r2SCAN gives the (101) surface of sodium perrhenate in I4₁/a, #88 an ionization potential of 7.44 eV. r2SCAN predicts that the (010) surface of CuMnVO₄ in Cmcm, #63 has an ionization potential of 5.80 eV. r2SCAN gives the (010) surface of Cd₂ZnTe₃ in Cc, #9 an ionization potential of 5.51 eV. r2SCAN predicts that the (010) surface of SrSiN₂ in Cmce, #64 has an ionization potential of 1.92 eV.